Ir3 Si4 W1 (No. 187) | r2SCAN meta-GGA | net magnetic moment μ: 0.00 μ_B/atom
Ga3 Ni1 O3 (No. 1) | r2SCAN meta-GGA | net magnetic moment μ: 0.00 μ_B/atom
Cs3 Sb1 Te4 (No. 217) | r2SCAN+rVV10 | net magnetic moment μ: 0.00 μ_B/atom
Ba2Sr2BeO5 (P212121) | r2SCAN meta-GGA | net magnetic moment μ: 0.00 μ_B/atom
Al2 Te3 (No. 9) | r2SCAN+rVV10 | net magnetic moment μ: 0.00 μ_B/atom
Os1 Pa1 Y1 (No. 62) | r2SCAN meta-GGA | net magnetic moment μ: 0.00 μ_B/atom
Au1 Nb1 Sb1 Te4 (No. 62) | r2SCAN+rVV10 | net magnetic moment μ: 0.00 μ_B/atom
Bi1 Ca1 Fe1 O4 (No. 29) | r2SCAN+U | net magnetic moment μ: 0.00 μ_B/atom
Au1 Cl6 Cs2 Fe1 (No. 139) | r2SCAN+U+rVV10 | net magnetic moment μ: 0.00 μ_B/atom
Cr2 Ni2 Se5 (No. 12) | r2SCAN+rVV10 (remark: the magnetic order is undecided) | net magnetic moment μ: 0.33 μ_B/atom
ScIn3O3 (P31m) | r2SCAN meta-GGA | net magnetic moment μ: 0.00 μ_B/atom
SrAuGe (I41md) | r2SCAN meta-GGA | net magnetic moment μ: 0.00 μ_B/atom
CsFeO2 (Cc) | HSE06 hybrid DFT | net magnetic moment μ: 0.00 μ_B/atom
alpha-Na2MgPb | r2SCAN meta-GGA | net magnetic moment μ: 0.00 μ_B/atom
Mg3 Mn1 O4 (No. 166) | r2SCAN meta-GGA | net magnetic moment μ: 0.00 μ_B/atom
Ca2La3Ge5 (Cmcm) | r2SCAN meta-GGA | net magnetic moment μ: 0.00 μ_B/atom
ordered PdSe0.5S0.5 (No. 26) | r2SCAN+rVV10 | net magnetic moment μ: 0.00 μ_B/atom
Zn3GeO5 (C2/m) | r2SCAN meta-GGA | net magnetic moment μ: 0.00 μ_B/atom
Au1 Cr1 Sn1 Te5 (No. 8) | r2SCAN+rVV10 | net magnetic moment μ: 0.00 μ_B/atom
Hf1 N1 (No. 194) | r2SCAN meta-GGA | net magnetic moment μ: 0.00 μ_B/atom
cubic perovskite SrGeO3 | r2SCAN meta-GGA | net magnetic moment μ: 0.00 μ_B/atom
BaOs2O6 (P4/mmm) | r2SCAN meta-GGA | net magnetic moment μ: 0.00 μ_B/atom
Co3 Rh1 Si2 (No. 166) | r2SCAN meta-GGA (remark: the magnetic order is undecided) | net magnetic moment μ: 0.60 μ_B/atom
Al2 O5 Zr1 (No. 55) | r2SCAN meta-GGA | net magnetic moment μ: 0.00 μ_B/atom